## Ag1 Gd1 O1 Se1 in P4/nmm
r²SCAN results
θ<sub>D</sub> from the mean sound velocity: 274.6 K

## Ba1 O3 Zn2 in Immm
HSE06 results
θ<sub>D</sub> from the mean sound velocity: 410.4 K

## Sc1 W5 in C2/m
PBEsol results
θ<sub>D</sub> from the mean sound velocity: 341.7 K

## Hf1 K2 Li2 S4 in C2/m
HISS results
θ<sub>D</sub> from the mean sound velocity: 323.0 K

## Al4 N3 P1 in Cm
MACE-MPA-0 (machine-learned potential) results
θ<sub>D</sub> from the mean sound velocity: 698.5 K

## Li2GeSe3 in Cm
r²SCAN results
θ<sub>D</sub> from the mean sound velocity: 189.1 K

## Br6 I1 Rb1 in R-3m
PBEsol results
θ<sub>D</sub> from the mean sound velocity: 116.9 K

## MnZn4Sn in R3m
PET-OMat-S (machine-learned potential) results
remark: doubtful
θ<sub>D</sub> from the mean sound velocity: 163.7 K

## Al5 Co1 Pt1 Ta1 in Pmm2
SOGGA11 results
θ<sub>D</sub> from the mean sound velocity: 396.5 K

## In3 Mn1 Ni2 in P4/mmm
r²SCAN results
θ<sub>D</sub> from the mean sound velocity: 284.3 K

## H1 La1 S1 in P-6m2
PBEsol results
θ<sub>D</sub> from the mean sound velocity: 403.2 K

## As3 Ga1 In5 P3 in Cm
MACE-MPA-0 (machine-learned potential) results
θ<sub>D</sub> from the mean sound velocity: 255.9 K

## SrIn2 in P6/mmm
r²SCAN results
remark: doubtful: it relaxed to a cell whose proportions differ from the given one's by over 8%
θ<sub>D</sub> from the mean sound velocity: 183.1 K

## Ga5 P1 Ru6 in Immm
PBEsol results
θ<sub>D</sub> from the mean sound velocity: 414.1 K

## Na4Co7O16 in P21
PBEsol results
θ<sub>D</sub> from the mean sound velocity: 427.9 K

## Au2 Bi1 Cs4 P1 in Amm2
HSE06 results
θ<sub>D</sub> from the mean sound velocity: 81.47 K